Simulation summary

compound & case & functional & result \\
\hline
baddeleyite-type hafnium oxide & substitutional cobalt on the hafnium site (CoHf) & DFT (r2SCAN) & unpaired-spin count for q = +1 2; unpaired-spin count for q = -1 4; unpaired-spin count for q = -2 3; unpaired-spin count for q = -3 2; Co local moment for q = +1 (PAW sphere) 1.36 μ_B; Co local moment for q = -1 (PAW sphere) 3.02 μ_B \\
the reaction Ru(MeCp)2(g) + 12 O2(g) → Ru(s) + 12 CO2(g) + 7 H2(g) & - & CCSD(T) with measured sublimation enthalpies & enthalpy of reaction at 298 K -50.70 eV \\